Computed values

According to CCSD(T)//ωB97X-D3(BJ), the dissociation of BiOCl into BiCl and O in the gas phase (remark: not checked against measurements) has a bond dissociation energy at 0 K of 3.51 eV.

According to ωB97M-V//ωB97X-D3(BJ), the gas-phase dissociation Ti(C5Me5) → Ti + C5Me5 (remark: not checked against measurements; a ground state's spin is unsure) has a bond dissociation energy at 0 K of 3.14 eV.

According to ωB97M-V//ωB97X-D3(BJ), the gas-phase dissociation InCl2(OMe) → InCl2 + OCH3 (remark: not checked against measurements) has a bond dissociation energy at 0 K of 2.84 eV.

At the B2GP-PLYP-D3(BJ)//ωB97X-D3(BJ) level, the removal of NH₂ from gaseous WCl₃(NH₂) to leave WCl₃ (remark: not checked against measurements) shows a bond dissociation energy at 0 K of 3.67 eV.

According to CCSD(T)//ωB97X-D3(BJ), the dissociation of S(O)H into SH and O in the gas phase (remark: not checked against measurements) has a bond dissociation energy at 0 K of 4.10 eV.

According to PBE0-D3(BJ)//ωB97X-D3(BJ), the gas-phase dissociation Hf(tBu)(OMe)3 → Hf(OMe)3 + tBu (remark: not checked against measurements) has a bond dissociation energy at 0 K of 2.73 eV.

According to B2GP-PLYP-D3(BJ)//ωB97X-D3(BJ), the gas-phase dissociation TiEtCl2 → TiEtCl + Cl (remark: not checked against measurements) has a bond dissociation energy at 0 K of 4.85 eV.

At the r2SCAN-D4//ωB97X-D3(BJ) level, the dissociation of CF₃CH₂CH₃ into CH₃CH₂CF₂ and F in the gas phase (parent molecule: 1,1,1-trifluoropropane) (remark: not checked against measurements) shows a bond dissociation energy at 0 K of 5.30 eV.

At the PBE0-D3(BJ)//ωB97X-D3(BJ) level, the dissociation of AsClBr₂ into AsBr₂ and Cl in the gas phase (remark: not checked against measurements) shows a bond dissociation energy at 0 K of 3.10 eV.

According to ωB97M-V//ωB97X-D3(BJ), the reaction ZrBr(g) → Zr(g) + Br(g) (remark: not checked against measurements; includes a large, rough spin-orbit shift; a ground state's spin is unsure; an atom's spin-orbit lowering may be too small) has a bond dissociation energy at 0 K of 3.90 eV.

At the ωB97M-V//ωB97X-D3(BJ) level, the gas-phase dissociation ScCl2I → ScClI + Cl (remark: not checked against measurements; unsure, as CCSD(T) disagrees) shows a bond dissociation energy at 0 K of 4.98 eV.

According to B2GP-PLYP-D3(BJ)//ωB97X-D3(BJ), the gas-phase dissociation SiMe3(OiPr) → SiMe3 + OiPr (remark: not checked against measurements) has a bond dissociation energy at 0 K of 5.12 eV.

At the PBE0-D3(BJ)//ωB97X-D3(BJ) level, the removal of SH from gaseous V(SH)₂ to leave V(SH) (remark: not checked against measurements) shows a bond dissociation energy at 0 K of 3.31 eV.

At the B2GP-PLYP-D3(BJ)//ωB97X-D3(BJ) level, the dissociation of CHCl₃ into CHCl₂ and Cl in the gas phase (remark: not checked against measurements) shows a bond dissociation energy at 0 K of 3.05 eV.

According to B2GP-PLYP-D3(BJ)//ωB97X-D3(BJ), the gas-phase dissociation NbCl4 → NbCl3 + Cl (remark: not checked against measurements) has a bond dissociation energy at 0 K of 4.18 eV.

At the B2GP-PLYP-D3(BJ)//ωB97X-D3(BJ) level, the gas-phase dissociation S2F2 → SF + SF (parent molecule: disulfur difluoride) (remark: not checked against measurements) shows a bond dissociation energy at 0 K of 3.20 eV.